Simulation summary

Task: estimate the r2SCAN + SOC result for rhombohedral K3B12H12Cl (space group R-3m).
Answer: valence-band spin-splitting energy 0.00 meV, VB spin-splitting coefficient α 0.00 eV Å, spin splitting of the conduction band 0.00 meV and CB spin-splitting coefficient α 0.00 eV Å

Task: estimate the r2SCAN + SOC result for monoclinic PbCl4 (space group C2/c).
Answer: valence-band spin-splitting energy 0.00 meV, VB spin-splitting coefficient α 0.00 eV Å, spin splitting of the conduction band 0.00 meV and CB spin-splitting coefficient α 0.00 eV Å

Q: What does r2SCAN + SOC give for cubic AgAt (space group F-43m)?
A: The valence-band spin-splitting energy is 4 meV and the spin splitting of the conduction band is 0.00 meV.

Q: What does r2SCAN + SOC give for monoclinic CuKCsAs (space group P21/m)?
A: The valence-band spin-splitting energy is 0.00 meV, the VB spin-splitting coefficient α is 0.00 eV Å, the spin splitting of the conduction band is 0.00 meV and the CB spin-splitting coefficient α is 0.00 eV Å.

Task: estimate the r2SCAN + SOC result for monoclinic IrRhTi2Sb2 (space group Pm).
Answer: valence-band spin-splitting energy 0.00 meV and spin splitting of the conduction band 0.00 meV

Task: estimate the r2SCAN + SOC result for trigonal Pb2BaCs3F9 (space group P-3m1).
Answer: valence-band spin-splitting energy 0.00 meV, VB spin-splitting coefficient α 0.00 eV Å, spin splitting of the conduction band 0.00 meV and CB spin-splitting coefficient α 0.00 eV Å

Task: estimate the r2SCAN + SOC result for BaReO4Cl (space group Pmn21).
Answer: valence-band spin-splitting energy 0.00 meV and spin splitting of the conduction band 0.00 meV

Task: estimate the r2SCAN + SOC result for C4H6FN3Zn (space group I-42d).
Answer: valence-band spin-splitting energy 0.00 meV and spin splitting of the conduction band 0.00 meV

Q: What does r2SCAN + SOC give for TlSrO2Cl (space group P21/m)?
A: The valence-band spin-splitting energy is 0.00 meV, the VB spin-splitting coefficient α is 0.00 eV Å, the spin splitting of the conduction band is 0.00 meV and the CB spin-splitting coefficient α is 0.00 eV Å.

Task: estimate the r2SCAN + SOC result for orthorhombic CuLaSrTe2Se (space group Cmcm).
Answer: valence-band spin-splitting energy 0.00 meV, VB spin-splitting coefficient α 0.00 eV Å, spin splitting of the conduction band 0.00 meV and CB spin-splitting coefficient α 0.00 eV Å

Task: estimate the r2SCAN + SOC result for orthorhombic Zn2RbAsH2 (space group Cmcm).
Answer: valence-band spin-splitting energy 0.00 meV, VB spin-splitting coefficient α 0.00 eV Å, spin splitting of the conduction band 0.00 meV and CB spin-splitting coefficient α 0.00 eV Å

Q: What does r2SCAN + SOC give for Na2Re3S6 (space group C2/c)?
A: The valence-band spin-splitting energy is 0.00 meV, the VB spin-splitting coefficient α is 0.00 eV Å, the spin splitting of the conduction band is 0.00 meV and the CB spin-splitting coefficient α is 0.00 eV Å.

Task: estimate the r2SCAN + SOC result for monoclinic IrI2Br (space group C2/m).
Answer: valence-band spin-splitting energy 0.00 meV, VB spin-splitting coefficient α 0.00 eV Å, spin splitting of the conduction band 0.00 meV and CB spin-splitting coefficient α 0.00 eV Å

Task: estimate the r2SCAN + SOC result for monoclinic C8H14N2O9Sr (space group C2/c).
Answer: valence-band spin-splitting energy 0.00 meV, VB spin-splitting coefficient α 0.00 eV Å, spin splitting of the conduction band 0.00 meV and CB spin-splitting coefficient α 0.00 eV Å

Task: estimate the r2SCAN + SOC result for monoclinic C3H10NBr (space group P21/m).
Answer: valence-band spin-splitting energy 0.00 meV, VB spin-splitting coefficient α 0.00 eV Å, spin splitting of the conduction band 0.00 meV and CB spin-splitting coefficient α 0.00 eV Å

Task: estimate the r2SCAN + SOC result for KScGeTe3 (space group P21/m).
Answer: valence-band spin-splitting energy 0.00 meV, VB spin-splitting coefficient α 0.00 eV Å, spin splitting of the conduction band 0.00 meV and CB spin-splitting coefficient α 0.00 eV Å